compound  system  method  remark  shortest F–Ti_surf bond distance [Å]  maximum F–Ti bond distance to the substrate [Å]  height z (z = 0 at the top heavy atom of the adsorbate-free surface) [Å]
hydroxylated anatase TiO2(001), with 4.7 terminal OH per nm²  F atom (bonded to 2 Ti of the surface) of reacted HF (split into F (on Ti) and H (on O)), coverage 0.78 per nm²  r2SCAN+rVV10  the real surface's full reconstruction is left out; other products may be lower  2.00  2.26  -1.7